DFT results

rhombohedral antimony by GGA-PBE -> G_VRH 23.62 GPa, E_VRH 57.70 GPa, elastic stiffness coefficient c11 88.81 GPa, elastic stiffness coefficient c12 23.81 GPa, elastic stiffness coefficient c13 19.99 GPa, elastic stiffness coefficient c33 36.10 GPa; vs experimental value: shear modulus 20.4 GPa, Young's modulus 77.5 GPa, C11 101.3 GPa (single crystal, 295 K), C12 34.5 GPa (single crystal, 295 K), C13 29.2 GPa (single crystal, 295 K), C33 42.73 GPa (single crystal, 298 K)